Simulation summary

1. Rh5 Sr2 Zn5 (Pmmm), neutral V_Zn defect (next to 4 Rh and 4 Zn), supercell size: 24 atoms: DFT-HSE06 mean density of states in a window of roughly ±0.4 eV centred on E_F 0.364 states/eV per atom
2. L12 TiRh3: r²SCAN+SOC mean density of states in a window of roughly ±0.4 eV centred on E_F 0.846 states/eV per atom
3. Al3 Ru2 (I4/mmm), Cr_Ru defect, 1 out of 10: DFT-r2SCAN mean density of states in a window of roughly ±0.4 eV centred on E_F 0.254 states/eV per atom, spin polarization near the Fermi level -6.31 %, total spin moment per cell 3.298 μB, max. atomic spin moment m_s 3.042 μB
4. Ir3Cu (P4/mmm), neutral Cu-on-Ir antisite (next to 12 Ir), 32-atom cell: mBEEF mean density of states in a window of roughly ±0.4 eV centred on E_F 0.866 states/eV per atom